DFT results

[GW (G₀W₀@HSE06)] Zn2SnSeS3 (space group Cm): calculated band gap = 3.16 eV
[r2SCAN] KZnSH (space group R-3m): E_form = -0.81 eV atom⁻¹